Simulation summary

Within r2SCAN ΔSCF on r2SCAN+rVV10 geometries, a surface Y atom (bonded to 5 O, and to 2 O of the adsorbate; 1.4 Å below the adsorbate-free surface's top heavy atom) beside reacted hexafluoroacetylacetone (enol) (split into C5HF6O2 (on Y) and H (on O)) on fluorinated bixbyite Y2O3(111), with 3.1 bridging F per nm² (coverage 0.52 per nm²) (remark: its lab check passed, but had no case like this; its calibration, in a metal, may not carry over; other products may be lower; less sure for a transition metal in a compound) is found to have a binding energy Eb of the yttrium 3d5/2 level with respect to the vacuum level of the surface without adsorbates (calibrated to one measured line) of 161.46 eV.